DFT results

AgBiCu₂F₈ [I422, no. 97]; r2SCAN; incompressibility: 78 GPa
MgFeV(P2O7)2 [P1]; r2SCAN+U; incompressibility: 71 GPa
Ba₅Ga₅Sb [P6̄m2, no. 187]; r2SCAN; incompressibility: 33 GPa
BiSnSe₃ [P2₁/m, no. 11]; r2SCAN+rVV10; incompressibility: 36 GPa